Relaxed structures from a DFT study of Ta(NtBu)(NEt2)3 adsorbed on Si(110), with one H on each top Si atom

They can include metastable forms and reference structures, such as a clean host or a free molecule. Learned potentials proposed many of the starting structures, and made any amorphous part.

A slab (C16H71N4Si80Ta), relaxed in r2SCAN+rVV10 with the first 32 atoms held:
172
Lattice="13.3149 0 0 -4.4383 12.5534 0 0 0 34" pbc="T T F"
H 2.933 2.634 5
H 9.59 2.634 5
H -0.713 2.858 5
H 5.944 2.858 5
H -1.506 5.772 5
H 5.152 5.772 5
H 1.506 5.997 5
H 8.163 5.997 5
H 0.713 8.911 5
H 7.371 8.911 5
H -2.933 9.135 5
H 3.725 9.135 5
H -3.725 12.049 5
H 2.933 12.049 5
H -0.713 12.273 5
H 5.944 12.273 5
Si 0 0 6.214
Si 6.657 0 6.214
Si 0 2.354 6.214
Si 6.657 2.354 6.214
Si 2.219 3.138 6.214
Si 8.877 3.138 6.214
Si 2.219 5.492 6.214
Si 8.877 5.492 6.214
Si -2.219 6.277 6.214
Si 4.438 6.277 6.214
Si -2.219 8.63 6.214
Si 4.438 8.63 6.214
Si 0 9.415 6.214
Si 6.657 9.415 6.214
Si 0 11.769 6.214
Si 6.657 11.769 6.214
Si 3.328 -0.001 8.13
Si 9.985 -0.001 8.13
Si 3.328 2.352 8.128
Si 9.987 2.352 8.127
Si 5.545 3.138 8.123
Si 12.204 3.138 8.126
Si -1.11 5.491 8.128
Si 5.549 5.492 8.125
Si 1.108 6.278 8.126
Si 7.768 6.277 8.129
Si 1.109 8.631 8.13
Si 7.767 8.63 8.13
Si -3.328 9.413 8.13
Si 3.328 9.415 8.13
Si -3.329 11.767 8.128
Si 3.328 11.767 8.13
Si 6.659 2.348 10.033
Si -0.002 2.351 10.042
Si 2.215 3.138 10.046
Si 8.876 3.137 10.045
Si 2.218 5.492 10.043
Si 8.878 5.491 10.048
Si 4.435 6.281 10.038
Si -2.218 8.627 10.05
Si 8.874 12.551 10.046
Si -2.217 6.273 10.05
Si 4.436 8.634 10.053
Si 0 9.415 10.051
Si 6.656 9.415 10.051
Si -0.001 11.769 10.051
Si 6.654 11.768 10.051
Si 2.22 12.548 10.052
Si 5.542 3.139 11.937
Si 5.546 5.491 11.949
Si 3.325 0.003 11.97
Si 9.982 0 11.974
Si 3.321 2.358 11.968
Si 9.985 2.354 11.967
Si -1.107 3.132 11.964
Si -1.106 5.486 11.97
Si 1.112 6.275 11.963
Si 7.765 6.275 11.967
Si 1.11 8.629 11.972
Si 7.767 8.629 11.97
Si -3.328 9.411 11.97
Si 3.33 9.411 11.982
Si -3.33 11.764 11.964
Si 3.324 11.769 11.983
Si 6.648 2.367 13.85
Si 6.636 0.021 13.889
Si 0.007 2.338 13.875
Si 2.213 3.146 13.889
Si 8.86 3.145 13.873
Si 2.226 5.49 13.875
Si 8.882 5.488 13.881
Si 4.441 6.262 13.87
Si 11.091 6.276 13.882
Si -2.211 8.621 13.882
Si 4.452 8.608 13.892
Si -0.008 9.421 13.883
Si 6.653 9.416 13.885
Si -0.004 11.767 13.887
Si 6.665 11.761 13.881
Si 8.872 12.548 13.876
H 5.895 2.91 15.019
H 9.573 2.63 15.082
H 2.946 2.654 15.096
H -0.742 2.837 15.066
H 5.183 5.725 15.051
H -1.514 5.769 15.098
H 1.499 6.02 15.069
H 8.168 5.993 15.096
H 0.707 8.92 15.098
H 7.373 8.916 15.097
H -2.925 9.123 15.096
H 3.739 9.102 15.112
H -3.727 12.031 15.082
H 2.914 12.089 15.11
H -0.728 12.265 15.097
H 5.957 12.267 15.098
H 5.594 1.323 16.615
H 1.432 1.604 16.597
H 3.879 6.653 16.735
H 7.176 3.715 16.847
H 0.667 4.05 16.756
H 7.735 2.041 16.931
H 2.641 5.477 17.134
H 5.85 7.433 17.202
H -0.077 1.122 17.399
H 6.714 5.911 17.427
H 1.803 7.77 17.446
H 4.076 1.064 17.456
C 7.608 2.96 17.506
C 5.15 1.181 17.612
C 0.959 1.431 17.566
H -0.81 3.556 17.602
C 3.304 6.226 17.569
H 1.037 11.603 17.612
C 0.24 3.831 17.738
H 8.6 3.294 17.818
C 6.303 6.778 17.948
H 1.489 0.615 18.062
C 2.464 7.333 18.199
C 1.287 12.466 18.232
H 0.289 4.743 18.339
H 2.375 12.506 18.314
N 5.334 2.375 18.426
C 1.025 2.704 18.419
H 7.128 7.327 18.409
N 4.192 5.529 18.491
N 2.395 3.107 18.556
H 3.08 8.14 18.601
C 6.72 2.732 18.723
C 5.293 6.34 19.006
H 1.847 6.939 19.008
Ta 3.989 3.647 19.143
H 0.875 12.303 19.231
H 6.713 3.65 19.331
H 7.18 1.967 19.366
H 4.903 7.227 19.526
H -0.61 2.071 19.715
C 0.423 2.419 19.802
H 5.812 5.761 19.78
H 1.009 1.652 20.313
H 0.434 3.323 20.414
H 1.932 5.159 20.589
H 3.727 0.816 21.123
H 5.754 2.272 21.163
N 4.102 3.558 21.157
H 3.21 6.16 21.283
C 2.472 5.388 21.512
C 4.894 2.506 21.795
C 4.12 1.216 22.061
C 3.137 4.147 22.076
H 1.753 5.794 22.226
H 2.358 3.419 22.35
H 4.77 0.462 22.512
H 3.281 1.379 22.738
H 5.3 2.893 22.742
H 3.657 4.407 23.011

A slab (C16H71N4Si80Ta), relaxed in r2SCAN+rVV10 with the first 32 atoms held:
172
Lattice="13.3149 0 0 -4.4383 12.5534 0 0 0 34" pbc="T T F"
H 2.933 2.634 5
H 9.59 2.634 5
H -0.713 2.858 5
H 5.944 2.858 5
H -1.506 5.772 5
H 5.152 5.772 5
H 1.506 5.997 5
H 8.163 5.997 5
H 0.713 8.911 5
H 7.371 8.911 5
H -2.933 9.135 5
H 3.725 9.135 5
H -3.725 12.049 5
H 2.933 12.049 5
H -0.713 12.273 5
H 5.944 12.273 5
Si 0 0 6.214
Si 6.657 0 6.214
Si 0 2.354 6.214
Si 6.657 2.354 6.214
Si 2.219 3.138 6.214
Si 8.877 3.138 6.214
Si 2.219 5.492 6.214
Si 8.877 5.492 6.214
Si -2.219 6.277 6.214
Si 4.438 6.277 6.214
Si -2.219 8.63 6.214
Si 4.438 8.63 6.214
Si 0 9.415 6.214
Si 6.657 9.415 6.214
Si 0 11.769 6.214
Si 6.657 11.769 6.214
Si 3.329 -0.001 8.129
Si 9.987 0.001 8.128
Si 3.33 2.351 8.126
Si 9.986 2.354 8.13
Si -1.111 3.138 8.129
Si 5.548 3.138 8.128
Si -1.111 5.492 8.129
Si 5.549 5.491 8.126
Si 1.107 6.277 8.122
Si 7.766 6.278 8.128
Si 1.109 8.63 8.128
Si 7.768 8.631 8.127
Si -3.329 9.415 8.13
Si 3.328 9.415 8.129
Si -3.328 11.768 8.129
Si 3.33 11.768 8.125
Si 0.004 -0.001 10.05
Si -0.001 2.353 10.048
Si 6.658 2.351 10.046
Si 2.218 3.135 10.042
Si 8.875 3.141 10.049
Si 2.221 5.489 10.032
Si 8.874 5.494 10.049
Si 4.439 6.277 10.042
Si 11.092 6.277 10.048
Si 4.438 8.63 10.049
Si -0.001 9.416 10.047
Si 6.656 9.416 10.045
Si 0.001 11.768 10.049
Si 6.66 11.77 10.046
Si 2.22 12.551 10.041
Si -2.22 8.63 10.051
Si 1.106 6.276 11.94
Si 9.985 0.004 11.963
Si 3.329 2.349 11.96
Si 9.983 2.357 11.971
Si 5.545 3.139 11.963
Si 12.204 3.138 11.969
Si -1.111 5.491 11.965
Si 5.547 5.492 11.96
Si 7.764 6.281 11.969
Si 1.112 8.629 11.963
Si 7.76 8.635 11.967
Si 3.333 9.409 11.974
Si 9.983 9.414 11.972
Si -3.323 11.768 11.971
Si 3.332 11.765 11.956
Si -1.101 12.548 11.977
Si 2.22 5.487 13.841
Si 6.665 0.008 13.864
Si 13.306 0.003 13.877
Si 0.009 2.347 13.878
Si 6.659 2.351 13.873
Si 2.212 3.143 13.866
Si 8.863 3.148 13.882
Si 8.883 5.493 13.881
Si 4.424 6.27 13.869
Si 11.092 6.281 13.881
Si -2.21 8.625 13.882
Si 4.441 8.614 13.894
Si -0.001 9.409 13.879
Si 6.642 9.427 13.878
Si 0.025 11.755 13.89
Si 6.66 11.771 13.874
H 1.486 6.021 15.026
H 2.942 2.638 15.068
H 9.573 2.642 15.098
H 5.942 2.844 15.09
H -0.701 2.853 15.095
H 5.117 5.723 15.074
H -1.508 5.776 15.096
H 8.172 6.006 15.095
H 0.71 8.884 15.086
H 7.389 8.933 15.072
H -2.92 9.126 15.1
H 3.709 9.1 15.105
H -3.739 12.052 15.095
H 2.978 12.071 15.057
H -0.685 12.261 15.105
H 5.952 12.288 15.085
H 6.303 6.992 16.478
H 1.95 10.417 16.642
H 4.487 10.735 16.607
H 2.85 4.62 16.802
H 0.752 6.608 16.817
H 1.107 4.362 16.945
H 6.81 4.881 17.057
H 5.694 8.513 17.105
H 8.143 8.494 17.198
H 5.135 4.365 17.255
C 6.195 7.588 17.396
H 1.793 12.002 17.426
H 4.331 12.295 17.435
C 2.058 4.286 17.476
C 1.93 10.932 17.605
C 4.425 11.215 17.586
H 2.226 3.232 17.711
H 0.896 8.11 17.711
C 6.063 4.572 17.791
C 0.793 7.031 17.831
C 7.587 7.909 17.934
H -1.349 7.17 18.021
H 8.168 7.007 18.137
H 5.356 11.019 18.123
H 6.413 3.644 18.248
H 1.075 10.562 18.175
N 5.321 6.908 18.347
C 3.231 10.662 18.373
N 1.986 6.566 18.529
N 3.388 9.247 18.541
H -0.703 5.638 18.599
C -0.511 6.712 18.552
C 2.063 5.125 18.746
C 5.847 5.643 18.856
H 7.524 8.489 18.857
Ta 3.593 7.572 19.114
H 2.989 4.912 19.301
H 1.252 4.795 19.411
H 6.789 5.813 19.397
H 5.152 5.262 19.614
H -0.495 7.101 19.573
H 3.001 12.421 19.641
C 3.16 11.344 19.746
H 2.338 10.923 20.329
H 4.088 11.184 20.297
H 5.598 9.293 20.354
N 3.663 7.493 21.128
H 6.381 7.9 21.106
H 2.188 6.018 21.269
C 5.769 8.781 21.305
H 1.025 8.221 21.492
C 2.616 6.814 21.886
C 4.456 8.39 21.96
H 6.332 9.459 21.951
H 3.894 9.302 22.211
C 1.487 7.73 22.352
H 3.07 6.321 22.759
H 0.719 7.159 22.879
H 4.668 7.885 22.915
H 1.852 8.503 23.029

A slab (C16H71N4Si80Ta), relaxed in r2SCAN+rVV10 with the first 32 atoms held:
172
Lattice="13.3149 0 0 -4.4383 12.5534 0 0 0 34" pbc="T T F"
H 2.933 2.634 5
H 9.59 2.634 5
H -0.713 2.858 5
H 5.944 2.858 5
H -1.506 5.772 5
H 5.152 5.772 5
H 1.506 5.997 5
H 8.163 5.997 5
H 0.713 8.911 5
H 7.371 8.911 5
H -2.933 9.135 5
H 3.725 9.135 5
H -3.725 12.049 5
H 2.933 12.049 5
H -0.713 12.273 5
H 5.944 12.273 5
Si 0 0 6.214
Si 6.657 0 6.214
Si 0 2.354 6.214
Si 6.657 2.354 6.214
Si 2.219 3.138 6.214
Si 8.877 3.138 6.214
Si 2.219 5.492 6.214
Si 8.877 5.492 6.214
Si -2.219 6.277 6.214
Si 4.438 6.277 6.214
Si -2.219 8.63 6.214
Si 4.438 8.63 6.214
Si 0 9.415 6.214
Si 6.657 9.415 6.214
Si 0 11.769 6.214
Si 6.657 11.769 6.214
Si 3.329 0.001 8.13
Si 9.986 0.001 8.129
Si 3.329 2.353 8.13
Si 9.985 2.354 8.13
Si -1.11 3.138 8.13
Si 5.547 3.137 8.13
Si -1.111 5.491 8.129
Si 5.549 5.491 8.126
Si 1.108 6.276 8.125
Si 7.767 6.277 8.128
Si 1.111 8.63 8.122
Si 7.768 8.63 8.125
Si -3.329 9.416 8.127
Si 3.329 9.416 8.128
Si -3.328 11.769 8.13
Si 3.329 11.769 8.13
Si 8.874 3.14 10.05
Si 2.221 5.487 10.038
Si 8.874 5.493 10.05
Si 4.438 6.276 10.041
Si 11.093 6.277 10.048
Si -2.22 8.631 10.046
Si 4.441 8.63 10.045
Si -0.002 9.42 10.032
Si 6.658 9.416 10.041
Si 6.659 11.77 10.048
Si 0.002 -0.001 10.052
Si 0 2.353 10.05
Si 6.656 2.352 10.052
Si 2.22 3.134 10.052
Si -0.001 11.773 10.053
Si 2.219 12.552 10.051
Si 1.11 6.276 11.949
Si 1.115 8.628 11.934
Si 9.986 0.002 11.968
Si 3.325 2.356 11.983
Si 9.984 2.356 11.97
Si -1.111 3.139 11.97
Si 5.545 3.138 11.972
Si -1.109 5.492 11.967
Si 5.544 5.492 11.961
Si 7.763 6.28 11.968
Si 7.763 8.634 11.961
Si -3.329 9.413 11.967
Si 3.336 9.409 11.968
Si -3.326 11.767 11.975
Si 3.331 11.764 11.97
Si -1.106 12.552 11.984
Si 0.008 9.399 13.845
Si 6.659 0 13.887
Si 13.306 0.006 13.883
Si 6.663 2.346 13.882
Si 0.001 2.352 13.885
Si 8.867 3.146 13.882
Si 2.202 3.16 13.892
Si 2.216 5.507 13.87
Si 8.879 5.491 13.881
Si 4.43 6.277 13.873
Si 11.088 6.278 13.88
Si -2.204 8.621 13.873
Si 4.444 8.62 13.889
Si 6.651 9.425 13.873
Si 0.02 11.745 13.89
Si 6.661 11.768 13.88
H 0.76 8.853 15.012
H 9.581 2.644 15.096
H 2.916 2.662 15.11
H 5.949 2.846 15.098
H -0.72 2.852 15.095
H 5.16 5.745 15.063
H -1.514 5.773 15.095
H 1.479 6.049 15.053
H 8.169 5.998 15.097
H 7.4 8.922 15.062
H -2.911 9.137 15.086
H 3.712 9.116 15.095
H -3.737 12.056 15.099
H 2.945 12.055 15.098
H -0.694 12.227 15.114
H 5.946 12.275 15.091
H 2.835 5.024 16.634
H 1.191 10.3 16.634
H 6.044 7.545 16.684
H 5.3 10.006 16.651
H -0.459 7.935 16.864
H -0.97 9.626 16.945
H 0.886 4.088 17.151
H 0.051 5.641 17.22
H 4.161 5.989 17.254
H 4.69 3.604 17.421
H 7.533 7.985 17.539
C -0.867 8.705 17.523
H 6.821 10.433 17.461
H 2.717 10.51 17.473
H 5.815 0.008 17.649
C 3.371 5.301 17.554
C 5.784 10.125 17.622
C 1.641 10.422 17.63
C 6.482 7.712 17.671
C 0.395 4.797 17.822
H -1.867 8.4 17.838
C 3.992 4.038 18.142
H -0.477 4.295 18.248
H 6.432 6.775 18.23
H 5.265 10.919 18.165
H 0.014 11.692 18.344
C 1.103 11.7 18.263
H 3.244 3.275 18.368
C 5.713 8.812 18.413
N 1.425 9.225 18.434
N 2.487 6.031 18.455
N 4.341 8.417 18.546
C 0.032 8.909 18.736
C 1.335 5.268 18.926
H 4.541 4.26 19.06
Ta 2.736 7.902 19.124
H 0.014 7.993 19.346
H 1.519 11.843 19.263
H -0.403 9.687 19.38
H 1.668 4.4 19.514
H 0.776 5.892 19.635
H 7.368 9.366 19.72
C 6.333 9.025 19.801
H 6.319 8.093 20.369
H 5.76 9.772 20.354
H 4.75 6.289 20.505
N 2.633 7.942 21.14
H 3.466 5.319 21.233
H 0.987 9.231 21.193
H 3.021 10.68 21.21
C 4.229 6.071 21.442
C 1.847 8.971 21.816
C 3.61 7.326 22.029
H 4.957 5.646 22.136
C 2.623 10.247 22.131
H 4.412 8.033 22.287
H 1.974 10.986 22.608
H 1.439 8.551 22.748
H 3.459 10.056 22.805
H 3.109 7.071 22.976

A slab (C16H71N4Si80Ta), relaxed in r2SCAN+rVV10 with the first 32 atoms held:
172
Lattice="13.3149 0 0 -4.4383 12.5534 0 0 0 34" pbc="T T F"
H 2.933 2.634 5
H 9.59 2.634 5
H -0.713 2.858 5
H 5.944 2.858 5
H -1.506 5.772 5
H 5.152 5.772 5
H 1.506 5.997 5
H 8.163 5.997 5
H 0.713 8.911 5
H 7.371 8.911 5
H -2.933 9.135 5
H 3.725 9.135 5
H -3.725 12.049 5
H 2.933 12.049 5
H -0.713 12.273 5
H 5.944 12.273 5
Si 0 0 6.214
Si 6.657 0 6.214
Si 0 2.354 6.214
Si 6.657 2.354 6.214
Si 2.219 3.138 6.214
Si 8.877 3.138 6.214
Si 2.219 5.492 6.214
Si 8.877 5.492 6.214
Si -2.219 6.277 6.214
Si 4.438 6.277 6.214
Si -2.219 8.63 6.214
Si 4.438 8.63 6.214
Si 0 9.415 6.214
Si 6.657 9.415 6.214
Si 0 11.769 6.214
Si 6.657 11.769 6.214
Si 3.329 -0.001 8.13
Si 9.985 -0.001 8.129
Si 3.33 2.352 8.125
Si 9.988 2.352 8.121
Si -1.11 3.139 8.127
Si 5.546 3.138 8.128
Si -1.109 5.493 8.129
Si 5.549 5.492 8.126
Si 1.109 6.277 8.129
Si 7.767 6.278 8.127
Si 1.11 8.63 8.129
Si 7.768 8.63 8.128
Si -3.328 9.415 8.129
Si 3.328 9.416 8.13
Si -3.329 11.769 8.13
Si 3.328 11.768 8.13
Si -0.001 0 10.05
Si 0.002 2.355 10.045
Si 6.656 2.352 10.046
Si 2.22 3.139 10.04
Si 8.873 3.14 10.029
Si 2.218 5.493 10.049
Si 8.877 5.494 10.045
Si -2.219 6.278 10.049
Si 4.437 6.279 10.042
Si -2.218 8.631 10.049
Si 6.658 9.413 10.048
Si 6.657 11.766 10.048
Si 4.438 8.632 10.05
Si 0.002 9.413 10.051
Si 0 11.766 10.05
Si 2.219 12.552 10.052
Si 9.987 2.351 11.935
Si 3.329 0 11.97
Si 9.983 0 11.965
Si 3.329 2.353 11.956
Si 5.548 3.138 11.967
Si 12.202 3.141 11.96
Si -1.11 5.495 11.972
Si 5.549 5.491 11.955
Si 1.112 6.273 11.975
Si 7.768 6.276 11.966
Si 1.113 8.628 11.973
Si 7.767 8.631 11.969
Si -3.328 9.415 11.97
Si 3.332 9.415 11.976
Si -3.33 11.77 11.971
Si 3.325 11.771 11.978
Si 8.876 3.137 13.836
Si 6.647 0.015 13.892
Si 13.303 0.009 13.88
Si 0.001 2.352 13.87
Si 6.667 2.36 13.883
Si 2.209 3.133 13.864
Si 2.232 5.478 13.885
Si 8.885 5.477 13.872
Si 4.438 6.272 13.867
Si 11.087 6.283 13.885
Si -2.212 8.628 13.882
Si 4.452 8.617 13.886
Si -0.006 9.423 13.881
Si 6.654 9.425 13.882
Si 0.004 11.768 13.885
Si 6.659 11.77 13.88
H 9.625 2.606 15.009
H 2.921 2.594 15.059
H -0.705 2.865 15.086
H 5.981 2.895 15.099
H 5.172 5.747 15.055
H -1.512 5.776 15.097
H 1.523 5.981 15.101
H 8.157 5.95 15.086
H 0.704 8.919 15.097
H 7.383 8.931 15.091
H -2.924 9.142 15.092
H 3.732 9.119 15.097
H -3.739 12.063 15.098
H 2.923 12.064 15.107
H -0.715 12.268 15.098
H 5.945 12.274 15.097
H 6.972 7.004 16.487
H 3.815 4.405 16.582
H 8.67 1.757 16.745
H 4.587 1.972 16.771
H 10.283 4.106 16.829
H 8.993 7.914 16.939
H 10.834 2.442 17.039
H 9.825 6.37 17.138
H 5.623 6.198 17.262
H 5.247 8.608 17.258
H 2.312 3.994 17.433
C 10.704 3.399 17.547
C 6.474 6.85 17.456
H 3.08 1.572 17.617
H 7.12 1.616 17.558
C 3.35 4.312 17.566
C 8.193 1.7 17.733
C 9.48 7.262 17.667
C 4.106 1.926 17.751
H 11.693 3.754 17.844
H 3.993 12.116 17.887
H 3.354 5.297 18.041
C 5.976 8.2 17.963
H 10.352 7.794 18.055
H 6.782 8.931 18.054
H 4.647 1.202 18.365
C 4.132 3.307 18.419
N 7.353 6.134 18.375
C 8.697 0.456 18.456
N 8.406 2.939 18.473
N 5.493 3.745 18.535
H 9.783 0.459 18.57
C 9.8 3.265 18.766
C 8.531 6.884 18.799
H 5.492 8.101 18.936
Ta 7.094 4.288 19.102
H 9.817 4.213 19.325
H 8.228 7.794 19.337
H 8.25 0.378 19.449
H 10.229 2.522 19.454
H 9.073 6.285 19.542
H 2.467 2.844 19.749
C 3.496 3.208 19.812
H 3.489 4.187 20.295
H 4.072 2.522 20.437
H 5.106 5.999 20.408
N 7.182 4.322 21.119
H 6.408 6.963 21.111
H 8.792 2.992 21.228
H 6.72 1.599 21.288
C 5.625 6.238 21.341
C 7.937 3.297 21.837
C 6.212 4.991 21.977
H 4.903 6.703 22.014
C 7.125 2.054 22.194
H 5.391 4.311 22.252
H 7.753 1.316 22.701
H 8.351 3.74 22.755
H 6.291 2.292 22.856
H 6.71 5.268 22.919

The free adsorbate (C16H39N4Ta), relaxed in r2SCAN+rVV10:
60
C16H39N4Ta
Ta -0.101 -0.04 0.117
C 3.564 1.519 0.168
C 2.863 0.665 -0.895
C 2.769 1.451 -2.209
C 3.661 -0.624 -1.132
N 1.541 0.338 -0.444
H 2.995 2.433 0.35
H 4.572 1.793 -0.152
H 3.635 0.969 1.109
H 3.763 1.702 -2.585
H 2.211 2.376 -2.058
H 2.248 0.858 -2.964
H 3.162 -1.246 -1.877
H 3.744 -1.198 -0.208
H 4.669 -0.396 -1.488
C -1.715 3.876 -0.43
C -0.959 2.712 -1.06
N -1.319 1.408 -0.515
C -2.729 1.054 -0.632
C -3.241 0.988 -2.067
H -1.599 3.87 0.656
H -2.782 3.845 -0.657
H -1.327 4.823 -0.811
H 0.111 2.842 -0.894
H -1.108 2.732 -2.149
H -3.352 1.744 -0.044
H -2.875 0.068 -0.171
H -3.219 1.968 -2.545
H -4.273 0.632 -2.089
H -2.624 0.306 -2.655
C -2.864 -2.875 -0.94
C -1.684 -2.547 -0.03
N -0.613 -1.798 -0.681
C 0.117 -2.534 -1.707
C 1.036 -3.614 -1.148
H -3.659 -3.361 -0.37
H -2.575 -3.552 -1.744
H -3.266 -1.968 -1.394
H -1.295 -3.474 0.416
H -2.047 -1.956 0.822
H -0.584 -2.981 -2.425
H 0.712 -1.812 -2.269
H 0.48 -4.384 -0.61
H 1.585 -4.106 -1.954
H 1.758 -3.17 -0.46
C 1.926 -1.406 2.605
C 0.947 -0.342 3.069
N -0.142 -0.141 2.12
C -1.393 0.256 2.755
C -1.353 1.644 3.385
H 2.738 -1.526 3.325
H 2.357 -1.13 1.641
H 1.419 -2.367 2.486
H 1.489 0.596 3.259
H 0.515 -0.648 4.033
H -2.198 0.235 2.01
H -1.668 -0.49 3.517
H -2.321 1.904 3.819
H -0.605 1.695 4.177
H -1.099 2.387 2.626
